When a 2D sheet of FeC2N2Te2 (C2/m, monoclinic) (N = 2 layers) is calculated with rev-vdW-DF2 (remark: doubtful), the conduction band minimum below the vacuum level is 3.80 eV.
When a sheet of LaOI (P4/nmm) (1 layer) is calculated with HSE06@PBE, the conduction band minimum below the vacuum level is 1.81 eV.
When a neutral arsenic-on-germanium antisite defect (site 1 of 2) in a sheet of GeAsSe (periodic cell with 24 atoms) is calculated with hybrid DFT (HSE06), the conduction band minimum below the vacuum level is 4.01 eV.
We ran HSE06@PBE on the (001) surface plane of LiAlO2 (lithium aluminate) (P4_12_12, tetragonal) (7.9 Å thick film) and found that its conduction band minimum below the vacuum level is 2.23 eV.
We ran DFT (PBEsol) on the CuPt-ordered In0.5Ga0.5Sb(11-20) surface (R3m, rhombohedral) (6.7 Å thick film) and found that its conduction band minimum below the vacuum level is 4.61 eV.
When a sheet of SnPtS3Se (Pm) (1 layer) is calculated with PBE+D3(BJ) (remark: doubtful), the conduction band minimum below the vacuum level is 4.93 eV.
When the β-LiAsSe2(010) surface (10.8 Å thick film) is calculated with revPBE+D3(BJ), the conduction band minimum below the vacuum level is 4.23 eV.
We ran HSE06@PBE on the BaPbSSe(11-20) surface (R3m, rhombohedral) (6.8 Å thick film) and found that its conduction band minimum below the vacuum level is 2.68 eV.
We ran DFT (r2SCAN) on a 2D sheet of ordered GaSe0.625S0.375 and found that its conduction band minimum below the vacuum level is 3.62 eV.
We ran DFT (r2SCAN) on the (11-20) surface of Si2GeSn (P3m1) (4.1 Å film, hydrogen-capped) and found that its conduction band minimum below the vacuum level is 2.53 eV.
When the ordered AlP0.5As0.5(11-20) surface (R3m, rhombohedral) (7.9 Å thick film) is calculated with PBE0@PBE, the conduction band minimum below the vacuum level is 3.79 eV.
When a sheet of PbTiCl6 (R3) (1 layer) is calculated with DFT-LDA (remark: doubtful), the conduction band minimum below the vacuum level is 5.70 eV.
When the 2H-silicon carbide(10-10) surface (10.7 Å slab, dangling bonds saturated with H) is calculated with HSE06@PBE, the conduction band minimum below the vacuum level is 1.80 eV.
We ran DFT (PBE) on the alpha-PbO2-type germanium dioxide(010) surface (10.8 Å thick film) and found that its conduction band minimum below the vacuum level is 6.44 eV.
When the (110) surface plane of AlSb (aluminum antimonide) (F-43m, cubic) (4.4 Å thick film) is calculated with SCAN, the conduction band minimum below the vacuum level is 3.74 eV. Measurements on it find an electron affinity of 3.65 eV (single crystal, (110) face, photoelectric threshold minus gap).
We ran HSE06@PBE on the (111) surface of Cs2SnI6 (Fm-3m) (20.9 Å film) and found that its conduction band minimum below the vacuum level is 5.22 eV.
When the marcasite iron disulfide(010) surface (Pnnm, orthorhombic) (10.8 Å thick film) is calculated with hybrid DFT (HSE06) (remark: doubtful), the conduction band minimum below the vacuum level is 4.50 eV.
When the In2NP(11-20) surface (P3m1, trigonal) (5.8 Å thick film) is calculated with PBE+D3, the conduction band minimum below the vacuum level is 4.70 eV.
When a 2D sheet of SiAs (silicon arsenide) is calculated with PBE+D3(BJ), the conduction band minimum below the vacuum level is 3.70 eV.
We ran PBE+D3 on the Ag3AuS2(0001) surface (R32, rhombohedral) (11.0 Å thick film) and found that its conduction band minimum below the vacuum level is 4.84 eV.
We ran DFT (PBEsol) on a sheet of PtPdS4 and found that its conduction band minimum below the vacuum level is 5.17 eV.
We ran DFT (PBEsol) on a 2D sheet of SnTe (tin telluride) (R-3m, rhombohedral) (1-layer slab) and found that its conduction band minimum below the vacuum level is 4.02 eV. In the lab, SnTe (cubic, Fm-3m) shows an electron affinity of 4.5 eV (298 K).
We ran DFT (PBE) on the (001) surface of galena (PbS) (Fm-3m) (6.0 Å film) and found that its conduction band minimum below the vacuum level is 2.85 eV. As measured, PbS (Fm-3m) has an electron affinity of 4.6 eV (300 K).
When the rhombohedral perovskite lanthanum gallate(11-20) surface (5.6 Å thick film) is calculated with DFT (PBE), the conduction band minimum below the vacuum level is 2.92 eV.
When the B3 magnesium oxide(110) surface (6.5 Å thick film) is calculated with r2SCAN+D4, the conduction band minimum below the vacuum level is 2.42 eV. As measured, MgO (Fm-3m) has an electron affinity of 0.85 eV.
When the 3R-copper indium oxide(11-20) surface (9.9 Å thick film) is calculated with revPBE, the conduction band minimum below the vacuum level is 3.92 eV.
When the (110) surface plane of pretulite (scandium phosphate) (9.3 Å thick film) is calculated with DFT (PBE), the conduction band minimum below the vacuum level is 3.57 eV.
When the (001) surface plane of LiNbO3 (lithium niobate) (C2/c, monoclinic) (19.6 Å thick film) is calculated with DFT (r2SCAN), the conduction band minimum below the vacuum level is 3.28 eV. In the lab, LiNbO3 (R3c) shows an electron affinity of 1.5 eV.
When a 2D sheet of BiSb3SeTe5 (Cm, monoclinic) (N = 2 layers) is calculated with PBEsol+D3(BJ), the conduction band minimum below the vacuum level is 4.29 eV.
When a sheet of Ge2CO2 (I-4m2) (2 layers) is calculated with PBE+D3, the conduction band minimum below the vacuum level is 6.05 eV.
When the ZnBi2O6(001) surface (P4_2/mnm, tetragonal) (19.9 Å thick film) is calculated with DFT (PBE), the conduction band minimum below the vacuum level is 6.72 eV.
When a sheet of InGaS2 (R3m) (3 layers) is calculated with PBE+D3(BJ) (remark: doubtful), the conduction band minimum below the vacuum level is 5.11 eV.